{"compound": "InAs", "space_group": "F-43m", "system": "cleavage on the (100) plane, cut between atomic planes 1.53 Å apart, with In outermost on one side and As on the other", "method": "r²SCAN", "remark": "not checked against measurements; may depend on the slab's thickness", "rigid decohesion energy (sum over both surfaces, no relaxation) [J m-2]": 2.99, "unrelaxed cleavage energy per broken bond [eV]": 1.74}